Calculated properties

- theta-Al₂O₃, Hᵢ-N(O) pair, charge 0, at a 3-fold site of O, Cs symmetry, atom: the defect's H, with 1 N as neighbours: DFT (r2SCAN) Einstein frequency along the stiffest axis (all other atoms fixed) 3444 cm^-1, Einstein wavenumber along the intermediate principal axis (all other atoms fixed) 957 cm^-1, Einstein wavenumber along the softest principal axis (all other atoms fixed) 744 cm^-1
- zircon-type HfSiO₄, P(Si)-La(Hf) pair, charge -2, C1 symmetry, atom: the defect's P, with 3 O and 1 Si as neighbours: PBEsol at r2SCAN's lattice Einstein frequency along the stiffest axis (all other atoms fixed) 724 cm^-1
- c-BN, V(B)-C(B) pair, charge -1, Cs symmetry, atom: the defect's C, with 4 N as neighbours: RPBE at r2SCAN's lattice Einstein frequency along the stiffest axis (all other atoms fixed) 1018 cm^-1
- cubic BAs, Hᵢ-V(B) pair, charge 0, C3v symmetry, atom: the defect's H, with 1 As as neighbours: DFT (r2SCAN) Einstein frequency along the stiffest axis (all other atoms fixed) 2120 cm^-1, Einstein wavenumber along the intermediate principal axis (all other atoms fixed) 563 cm^-1, Einstein wavenumber along the softest principal axis (all other atoms fixed) 562 cm^-1
- AlN, Hᵢ-Zr(Al) pair, charge -1, Cs symmetry, atom: the defect's H, with 2 Al and 1 Zr as neighbours: DFT (r2SCAN) Einstein frequency along the stiffest axis (all other atoms fixed) 1866 cm^-1, Einstein wavenumber along the intermediate principal axis (all other atoms fixed) 1512 cm^-1, Einstein wavenumber along the softest principal axis (all other atoms fixed) 1211 cm^-1
- zinc-blende AlAs (F-43m), O on As's site next to Si on Al's site, charge 0, C3v symmetry, atom: the defect's Si, with 3 As as neighbours: DFT (r2SCAN) Einstein frequency along the stiffest axis (all other atoms fixed) 276 cm^-1, Einstein wavenumber along the intermediate principal axis (all other atoms fixed) 276 cm^-1, Einstein wavenumber along the softest principal axis (all other atoms fixed) 270 cm^-1
- m-ZrO₂, Y(Zr)-C(O) pair, charge +3, at a 3-fold site of O, C1 symmetry, atom: the defect's C, with 2 O and 2 Zr as neighbours: DFT (r2SCAN) Einstein frequency along the stiffest axis (all other atoms fixed) 1076 cm^-1, Einstein wavenumber along the intermediate principal axis (all other atoms fixed) 980 cm^-1, Einstein wavenumber along the softest principal axis (all other atoms fixed) 505 cm^-1
- CdTe, Hᵢ-Cl(Te) pair, charge 0, Cs symmetry, atom: the defect's H, with 2 Cd as neighbours: DFT (r2SCAN) Einstein frequency along the stiffest axis (all other atoms fixed) 1436 cm^-1, Einstein wavenumber along the intermediate principal axis (all other atoms fixed) 632 cm^-1, Einstein wavenumber along the softest principal axis (all other atoms fixed) 445 cm^-1